Calculated properties

bixbyite In2O3 in Ia-3, Ag on In's site, on the In site with 6 O neighbours at a mean 2.19 Å, net spin 0 μB at charge 0 and 1 μB at charge -1
functional: HSE06
mass-weighted displacement ΔQ between the charge states (0/-1): 2.03 amu^½ Å
largest displacement of an atom between the charge states (0/-1): 0.20 Å

HfZrO4 in Pc, C on O's site, on the O site with 2 Hf + 2 Zr neighbours at a mean 2.19 Å, net spin 1 μB at charge +3 and 0 μB at charge +2
functional: HISS
remark: it has rearranged away from the named sites
mass-weighted displacement ΔQ between the charge states (+3/+2): 2.88 amu^½ Å
largest displacement of an atom between the charge states (+3/+2): 0.16 Å